At the r²SCAN level, N(O) in InGaZnO4 (space group P2/m) (cation-ordered structure, O site coordinated by 3 In + 1 Zn (mean distance 2.12 Å), total magnetic moment 0 μB for q = +5 and 1 μB for q = +4) (remark: it has rearranged away from the named sites; an unsure charge correction; one charge would lose its carrier to a band) shows a mass-weighted lattice relaxation ΔQ between the +5 and +4 charge states of 3.26 amu^½ Å and a largest shift in atomic position between the relaxed +5 and +4 charge states of 0.16 Å. According to r²SCAN, Re(Si) in diamond cubic Si (space group Fd-3m) (spin state with total moment 2 μB for defect charge +1 and 1 μB for defect charge 0) (remark: one charge would lose its carrier to a band) has a mass-weighted lattice relaxation ΔQ between the +1 and 0 charge states of 0.56 amu^½ Å and a largest shift in atomic position between the relaxed +1 and 0 charge states of 0.03 Å. According to HSE, Ni(Hf) in baddeleyite-type HfO2 (spin state with total moment 1 μB for defect charge +1 and 2 μB for defect charge 0) (remark: the same atoms are lower as another defect; the spin is unsure) has a mass-weighted lattice relaxation ΔQ between the +1 and 0 charge states of 2.18 amu^½ Å and a largest shift in atomic position between the relaxed +1 and 0 charge states of 0.25 Å. At the HSE level, Nb(Si) in 4H-SiC (quasi-cubic Si site, spin moment 0 μB in charge state +1 and 1 μB in charge state 0) shows a mass-weighted lattice relaxation ΔQ between the +1 and 0 charge states of 1.11 amu^½ Å and a largest shift in atomic position between the relaxed +1 and 0 charge states of 0.09 Å. At the r²SCAN level, O(i) in α-quartz SiO2 (total spin moment of 1 μB in the +1 charge state and 0 μB in the 0 charge state, with a metastable structure in the +1 charge state) shows a mass-weighted lattice relaxation ΔQ between the +1 and 0 charge states of 2.92 amu^½ Å and a largest shift in atomic position between the relaxed +1 and 0 charge states of 0.36 Å. At the DD-r2SCAN level, the O(i)-H(i) complex in β-Si3N4 (space group P63/m) (total spin moment of 1 μB in the -2 charge state and 0 μB in the -3 charge state, with a metastable structure in the -2 charge state) (remark: one charge is never the lowest (negative U); the pair isn't bound at some charges) shows a mass-weighted lattice relaxation ΔQ between the -2 and -3 charge states of 1.78 amu^½ Å and a largest shift in atomic position between the relaxed -2 and -3 charge states of 0.39 Å. At the HISS level, the H(i)-As(N) complex in hexagonal GaN (total spin moment of 1 μB in the 0 charge state and 0 μB in the -1 charge state, with a metastable structure in the 0 charge state) (remark: one charge is never the lowest (negative U)) shows a mass-weighted lattice relaxation ΔQ between the 0 and -1 charge states of 1.97 amu^½ Å and a largest shift in atomic position between the relaxed 0 and -1 charge states of 0.22 Å.